First-principles data

crystal & symmetry & case & functional & remark & result \\
\hline
[1-100] symmetric tilt grain boundary with (11-21) boundary plane in hcp Ti & - & boundary-normal tension at 0 K under lateral constraint, 36-site bicrystal (narrowest 5.1 Å across), GB-to-GB distance 13 Å, 450 eV cutoff energy, strain relative to the clean cell's length & r²SCAN & a lower structure of the boundary may exist; the cell's two boundaries interact; not fully relaxed & radius of the largest void, to the nearest nucleus (at 36% strain) 3.4 Å; largest lateral slip between neighbouring atoms (at 36% strain) 1.5 Å \\
a-In–Ga–Zn–O with cation ratio In:Ga:Zn = 3:1:1 & - & O atom (of a hydroxyl; neighbours Ga at 1.93 Å (which has 4 O), Zn at 2.08 Å (5 O), In at 2.22 Å (6 O); H at 1.015 Å; 1.01 Å from the defect) at interstitial H (charge -1; as a hydroxyl; nearest metals Ga at 2.4 Å, Zn at 2.5 Å, In at 2.6 Å, In at 2.8 Å and In at 2.9 Å) & HSE06 ΔSCF on r2SCAN geometries & a learned potential made the glass; it may ionize in a larger cell; metals trap two of the electrons, and in HSE06 such forms are almost never as stable as charge +1; includes a lasting rearrangement of the glass; without the cell's charged background, about 0.2 eV higher per unit of positive charge & core-level O 1s binding-energy shift (relative to its element's mean in the defect-free film) 2.02 eV \\
(2×1)-reconstructed Si0.5Ge0.5(100) surface with one H bonded to each dimer atom and 3.3 HF per nm² added afterward & - & recoil ejection of GeHSiF3 from the surface, 1.22 nm² cell, 0 K, one simulation of a 6.279 eV kick along the outward normal to the whole GeHSiF3 unit, which is anchored by 2 Ge-Ge bonds and whose Ge sits 3.13 Å below the top atom & r2SCAN molecular dynamics & - & rise of the GeHSiF3 (at 316.3 fs) 3.50 Å \\
amorphous indium zinc oxide with an atomic In:Zn ratio of 5:1 & - & In atom (with a share of the trapped electrons; neighbours O at 2.14, 2.25, 2.26 and 2.27 Å; nearest metal In at 3.03 Å; 3.35 Å from the defect) at interstitial H (charge -1; as a hydroxyl; nearest metals Zn at 2.5 Å, In at 2.6 Å, In at 2.6 Å, In at 2.7 Å and In at 3.1 Å) & r²SCAN & not checked against measurements; a learned potential made the glass; it may ionize in a larger cell; metals trap two of the electrons, and in HSE06 such forms are almost never as stable as charge +1; includes a lasting rearrangement of the glass; without the cell's charged background, about 0.2 eV higher per unit of positive charge; with the core hole its sign may differ & initial-state In 1s binding-energy shift (relative to its element's mean in the defect-free film) 0.47 eV; initial-state In 1s binding-energy shift (relative to the same atom without the defect) 0.38 eV \\
amorphous indium gallium oxide with an atomic In:Ga ratio of 1:2 & - & O atom (neighbours Ga at 2.04 Å (which has 5 O), In at 2.14 Å (5 O), In at 2.26 Å (6 O), In at 2.26 Å (5 O); 2.24 Å from the defect) at an O vacancy (charge +2; the missing O was bonded to 3 In and 1 Ga; nearest metals In at 2.3 Å, In at 2.3 Å, Ga at 2.5 Å, In at 2.9 Å and Ga at 3.6 Å), broadening width 1 eV, energies corrected to reproduce the experimental peak in ZnO & LAK with a full core hole on r2SCAN geometries & such values missed their lab check; a learned potential made the glass; includes a lasting rearrangement of the glass & onset of the O K-edge absorption (where the cross-section reaches 0.25 Mb) 531.95 eV; centroid of the O K-edge absorption (over 528 to 548 eV) 538.07 eV; peak energy of the O K-edge absorption (1st of 2 peaks) 533.3 eV; peak energy of the O K-edge absorption (2nd of 2 peaks) 544.0 eV \\
bulk ZnSe (F-43m) in which Na substitutes for 6.25% of the Zn (N_Na = 1.4×10²¹ cm⁻³) & - & periodic dopants in the neutral charge state, lattice vectors of the r2SCAN-relaxed undoped host, spin-orbit effects omitted & LAK on r2SCAN geometries & not checked against measurements & Fermi level below the valence band edge (undoped host with as many holes in jellium) 0.219 eV \\
Cd1 Mg3 Te4 & P-43m & substitutional Sb impurity at the Te site, chemically ordered alloy & r2SCAN+rVV10 with HSE06 band edges & such peaks were too low in GaN; this method missed its lab check on levels & emission peak if radiative (electron capture at charge 0) 1.39 eV \\
bimolecular gas-phase addition step HF + MoO2Br2 → MoO(OH)Br2F & - & - & r2SCAN-D4//ωB97X-D3(BJ) & not checked against measurements & activation enthalpy at 298 K (from separated reactants, singlet path) 37.9 kJ/mol \\
Si2 Ti1 & Fddd & randomly distributed Ir_Ti substitutional defects, 11.9 defects per 100 lattice sites, i.e. 36% of the Ti sublattice & GGA-PBEsol & a cell changed shape, which a film might not allow & density 6.35 g/cm³; volume change from the perfect crystal with as many sites (uncertain by 0.5 points or more) -1.6 % \\
reaction Cu(hfac)(cod)* → Cu(cod)* + hfac* on Al/Cu-terminated θ-CuAl2(101) & - & cod: 1,5-cyclooctadiene, hfac: hexafluoroacetylacetonate & harmonic transition-state theory on rev-vdW-DF2 & this method missed its lab check on barriers; the surface itself rearranges; it probably has a faster way to split & log10 of the backward rate constant in s⁻¹ (300 °C, per site at unit coverages) 5.5 \\
β-Si3N4(0001) with 6.0 NH2 and 6.0 NH per nm² & - & reaction N-H* + SiMe2(OMe)2 → N-SiMe2(OMe)* + MeOH (first ligand exchange), 1.50 nm² cell & transition-state theory on HSE06-D3(BJ)//r2SCAN+rVV10 & r2SCAN+rVV10 missed its lab check on barriers; a higher saddle may lie on the way & log10 of the rate constant of crossing the barrier in s⁻¹ (from the adsorbed state, 100 °C) -3.9; log10 of the rate constant of crossing the barrier in s⁻¹ (from the adsorbed state, 200 °C) -0.8; log10 of the rate constant of crossing the barrier in s⁻¹ (from the adsorbed state, 300 °C) 1.2; log10 of the rate constant of crossing the barrier in s⁻¹ (from the adsorbed state, 400 °C) 2.6 \\
CH3 adsorbed on the CH2CHCH2-precovered Si-terminated CoSi2(111) surface (6.3 CH2CHCH2/nm²) & - & A = 1.12 nm² & RPBE//rev-vdW-DF2 & the same calculation in rev-vdW-DF2 missed its lab check on clean surfaces; the surface itself rearranges; the search may have missed a lower arrangement of the layer & adsorption energy (negative if bound) -1.53 eV; change in adsorption energy from the clean surface (positive if weaker) 0.37 eV \\